With r²SCAN ΔSCF on r²SCAN+rVV10 geometries, we obtain for a surface Zn atom (bonded to 2 F and O, and to Cl of the adsorbate; 1.2 Å below the adsorbate-free surface's top heavy atom) beside reacted TaCl5 (split into Cl4Ta (on F, O and Zn) and Cl (on Zn)) on wurtzite ZnO(10-10) bearing 11.9 F per nm² after fluorination (θ = 0.75 nm⁻²) (remark: its lab check passed, but had no case like this; the surface is metastable, as it has a lower form; its calibration, in a metal, may not carry over; other products may be lower) a core-level Zn 2p3/2 binding energy (from the vacuum level of the adsorbate-free surface, calibrated to one measured line) of 1028.41 eV.